binary-encounter-Bethe (BEB) theory on Hartree-Fock orbitals with an ωB97M-V threshold predicts that gaseous AsI (name: arsenic monoiodide) (remark: not checked against measurements) has a maximum total electron-impact ionization cross section of 9.68 Å² and an electron energy at the ionization cross section maximum of 52 eV.
binary-encounter-Bethe (BEB) theory on Hartree-Fock orbitals with an ωB97M-V threshold predicts that gaseous Y(iPr-fmd)2 (name: bis(N,N'-diisopropylformamidinato)yttrium) (remark: not checked against measurements; Hartree-Fock's electronic state may differ from DFT's) has a maximum total electron-impact ionization cross section of 47.7 Å² and an electron energy at the ionization cross section maximum of 74 eV.
binary-encounter-Bethe (BEB) theory on Hartree-Fock orbitals with an ωB97M-V threshold gives gaseous Sn(allyl)Me3 (name: (allyl)trimethyltin) (remark: not checked against measurements) a maximum total electron-impact ionization cross section of 20.3 Å² and an electron energy at the ionization cross section maximum of 70 eV.
binary-encounter-Bethe (BEB) theory on Hartree-Fock orbitals with an ωB97M-V threshold gives gaseous MoCp2H (name: bis(cyclopentadienyl)hydridomolybdenum) (remark: not checked against measurements; Hartree-Fock's electronic state may differ from DFT's) a maximum total electron-impact ionization cross section of 27.7 Å² and an electron energy at the ionization cross section maximum of 72 eV.
binary-encounter-Bethe (BEB) theory on Hartree-Fock orbitals with an ωB97M-V threshold gives gaseous RuO2(OH) (name: hydroxodioxoruthenium) (remark: not checked against measurements; its ionization threshold is unsure; Hartree-Fock's electronic state may differ from DFT's) a maximum total electron-impact ionization cross section of 8.30 Å² and an electron energy at the ionization cross section maximum of 100 eV.
binary-encounter-Bethe (BEB) theory on Hartree-Fock orbitals with an ωB97M-V threshold gives gaseous SnOBr2 (name: dibromooxotin) (remark: not checked against measurements) a maximum total electron-impact ionization cross section of 12.1 Å² and an electron energy at the ionization cross section maximum of 68 eV.
binary-encounter-Bethe (BEB) theory on Hartree-Fock orbitals with an ωB97M-V threshold predicts that gaseous GaCl3(NCMe) (name: (acetonitrile)trichlorogallium) (remark: not checked against measurements) has a maximum total electron-impact ionization cross section of 17.6 Å² and an electron energy at the ionization cross section maximum of 74 eV.
binary-encounter-Bethe (BEB) theory on Hartree-Fock orbitals with an ωB97M-V threshold gives gaseous NHCl (name: chlorohydridonitrogen) (remark: not checked against measurements) a maximum total electron-impact ionization cross section of 5.08 Å² and an electron energy at the ionization cross section maximum of 78 eV.
binary-encounter-Bethe (BEB) theory on Hartree-Fock orbitals with an ωB97M-V threshold gives gaseous SiCl3(dmae) (name: trichloro(2-dimethylaminoethoxy)silane) (remark: not checked against measurements) a maximum total electron-impact ionization cross section of 24.8 Å² and an electron energy at the ionization cross section maximum of 77 eV.
binary-encounter-Bethe (BEB) theory on Hartree-Fock orbitals with an ωB97M-V threshold predicts that gaseous Al(NMe2) (name: (dimethylamido)aluminium) (remark: not checked against measurements) has a maximum total electron-impact ionization cross section of 11.3 Å² and an electron energy at the ionization cross section maximum of 66 eV.
binary-encounter-Bethe (BEB) theory on Hartree-Fock orbitals with an ωB97M-V threshold predicts that gaseous Si(NMe2)3(OMe) (name: tris(dimethylamino)(methoxy)silane) (remark: not checked against measurements) has a maximum total electron-impact ionization cross section of 29.7 Å² and an electron energy at the ionization cross section maximum of 78 eV.
binary-encounter-Bethe (BEB) theory on Hartree-Fock orbitals with an ωB97M-V threshold gives gaseous NiBr2 (name: nickel dibromide) (remark: not checked against measurements; Hartree-Fock's electronic state may differ from DFT's) a maximum total electron-impact ionization cross section of 10.5 Å² and an electron energy at the ionization cross section maximum of 66 eV.
binary-encounter-Bethe (BEB) theory on Hartree-Fock orbitals with an ωB97M-V threshold gives gaseous GeH2(C2H4) (name: (ethylene)dihydridogermanium) (remark: not checked against measurements) a maximum total electron-impact ionization cross section of 10.0 Å² and an electron energy at the ionization cross section maximum of 61 eV.
binary-encounter-Bethe (BEB) theory on Hartree-Fock orbitals with an ωB97M-V threshold gives gaseous GeMe(OMe)3 (name: trimethoxy(methyl)germane) (remark: not checked against measurements) a maximum total electron-impact ionization cross section of 18.1 Å² and an electron energy at the ionization cross section maximum of 84 eV.
binary-encounter-Bethe (BEB) theory on Hartree-Fock orbitals with an ωB97M-V threshold gives gaseous SnCl3(NHMe) (name: trichloro(methylamido)tin) (remark: not checked against measurements) a maximum total electron-impact ionization cross section of 16.9 Å² and an electron energy at the ionization cross section maximum of 72 eV.
binary-encounter-Bethe (BEB) theory on Hartree-Fock orbitals with an ωB97M-V threshold predicts that gaseous GaF3(CO) (name: carbonyltrifluorogallium) (remark: not checked against measurements; its ionization threshold is unsure) has a maximum total electron-impact ionization cross section of 7.75 Å² and an electron energy at the ionization cross section maximum of 120 eV.
binary-encounter-Bethe (BEB) theory on Hartree-Fock orbitals with an ωB97M-V threshold gives gaseous CBrI2 (name: bromodiiodomethyl radical) (remark: not checked against measurements) a maximum total electron-impact ionization cross section of 15.7 Å² and an electron energy at the ionization cross section maximum of 58 eV.
binary-encounter-Bethe (BEB) theory on Hartree-Fock orbitals with an ωB97M-V threshold gives gaseous SiH2(SiMe3) (name: dihydrido(trimethylsilyl)silicon) (remark: not checked against measurements) a maximum total electron-impact ionization cross section of 16.4 Å² and an electron energy at the ionization cross section maximum of 66 eV.
binary-encounter-Bethe (BEB) theory on Hartree-Fock orbitals with an ωB97M-V threshold predicts that gaseous SiO2 (name: silicon dioxide) has a maximum total electron-impact ionization cross section of 5.26 Å².
binary-encounter-Bethe (BEB) theory on Hartree-Fock orbitals with an ωB97M-V threshold gives gaseous PCl2(OtBu) (name: (tert-butoxy)dichlorophosphine) (remark: not checked against measurements) a maximum total electron-impact ionization cross section of 20.2 Å² and an electron energy at the ionization cross section maximum of 76 eV.
binary-encounter-Bethe (BEB) theory on Hartree-Fock orbitals with an ωB97M-V threshold gives gaseous CoH2F (name: fluorodihydridocobalt) (remark: not checked against measurements; its ionization threshold is unsure; Hartree-Fock's electronic state may differ from DFT's; a ground state's spin is unsure; a species has a lower, rearranged form) a maximum total electron-impact ionization cross section of 5.08 Å² and an electron energy at the ionization cross section maximum of 106 eV.
binary-encounter-Bethe (BEB) theory on Hartree-Fock orbitals with an ωB97M-V threshold gives gaseous ZnCl(NH2) (name: amidochlorozinc) (remark: not checked against measurements) a maximum total electron-impact ionization cross section of 8.42 Å² and an electron energy at the ionization cross section maximum of 78 eV.
binary-encounter-Bethe (BEB) theory on Hartree-Fock orbitals with an ωB97M-V threshold gives gaseous nBuNH2 (name: butylamine) a maximum total electron-impact ionization cross section of 13.2 Å².
binary-encounter-Bethe (BEB) theory on Hartree-Fock orbitals with an ωB97M-V threshold gives gaseous P(OEt) (name: ethoxophosphorus) (remark: not checked against measurements) a maximum total electron-impact ionization cross section of 10.0 Å² and an electron energy at the ionization cross section maximum of 74 eV.
binary-encounter-Bethe (BEB) theory on Hartree-Fock orbitals with an ωB97M-V threshold predicts that gaseous W(O)Me2 (name: dimethyloxotungsten) (remark: not checked against measurements; Hartree-Fock's electronic state may differ from DFT's; a ground state's spin is unsure) has a maximum total electron-impact ionization cross section of 12.2 Å² and an electron energy at the ionization cross section maximum of 76 eV.
binary-encounter-Bethe (BEB) theory on Hartree-Fock orbitals with an ωB97M-V threshold gives gaseous BiCl3 (name: bismuth trichloride) (remark: not checked against measurements) a maximum total electron-impact ionization cross section of 13.3 Å² and an electron energy at the ionization cross section maximum of 66 eV.
binary-encounter-Bethe (BEB) theory on Hartree-Fock orbitals with an ωB97M-V threshold gives gaseous W(CO)4(NH3) (name: amminetetracarbonyltungsten) (remark: not checked against measurements; Hartree-Fock's electronic state may differ from DFT's) a maximum total electron-impact ionization cross section of 19.5 Å² and an electron energy at the ionization cross section maximum of 83 eV.
binary-encounter-Bethe (BEB) theory on Hartree-Fock orbitals with an ωB97M-V threshold predicts that gaseous HfCl2(OH) (name: dichloro(hydroxo)hafnium) (remark: not checked against measurements; Hartree-Fock's electronic state may differ from DFT's) has a maximum total electron-impact ionization cross section of 12.0 Å² and an electron energy at the ionization cross section maximum of 72 eV.
binary-encounter-Bethe (BEB) theory on Hartree-Fock orbitals with an ωB97M-V threshold gives gaseous Zn(Me-amd) (name: (N,N'-dimethylacetamidinato)zinc) (remark: not checked against measurements) a maximum total electron-impact ionization cross section of 17.0 Å² and an electron energy at the ionization cross section maximum of 78 eV.
binary-encounter-Bethe (BEB) theory on Hartree-Fock orbitals with an ωB97M-V threshold gives gaseous CF3NO (name: trifluoronitrosomethane) a maximum total electron-impact ionization cross section of 6.69 Å².
binary-encounter-Bethe (BEB) theory on Hartree-Fock orbitals with an ωB97M-V threshold predicts that gaseous NbO(NH2)3 (name: triamidooxoniobium) (remark: not checked against measurements; Hartree-Fock's electronic state may differ from DFT's; a structure keeps a stray imaginary mode) has a maximum total electron-impact ionization cross section of 13.0 Å² and an electron energy at the ionization cross section maximum of 83 eV.
binary-encounter-Bethe (BEB) theory on Hartree-Fock orbitals with an ωB97M-V threshold predicts that gaseous V(O)Me3 (name: trimethyloxovanadium) (remark: not checked against measurements; Hartree-Fock's electronic state may differ from DFT's) has a maximum total electron-impact ionization cross section of 13.9 Å² and an electron energy at the ionization cross section maximum of 78 eV.